compound; symmetry; functional; remark; ΔH_mix relative to Sr2ZrTiO6 (I4/m) and Ca2ZrTiO6 (I4/m) [meV/atom]
SrCaZrTiO6; I-4, #82; r2SCAN; doubtful: it includes the strain energy of another functional's geometry; 3.061